Calculated properties

compound  symmetry  system  functional  long-wavelength refractive index (IPA)  independent-particle birefringence Δn in the long-wavelength limit
Ba2ZnMoO6  Fm-3m  gap: HSE06, wavelength: 589, thickness: 500  r²SCAN with independent particles and HSE06's gap, at long wavelengths  2.25  0.000